Computed values

1. Rb2NaCrF6 [Fm-3m]: r²SCAN+U and HSE06 highest polar longitudinal optical phonon frequency 583 1/cm
2. Rb<sub>2</sub>PuO<sub>2</sub>Cl<sub>4</sub> [C2/m]: r²SCAN+rVV10 and HSE06 highest polar longitudinal optical phonon frequency 971 1/cm
3. LiNiAsO<sub>4</sub> [Pnma]: r²SCAN+U and HSE06 highest polar longitudinal optical phonon frequency 908 1/cm
4. Cu<sub>2</sub>NiO<sub>2</sub> [C2/c]: r²SCAN+U and PBEsol+U highest polar longitudinal optical phonon frequency 676 1/cm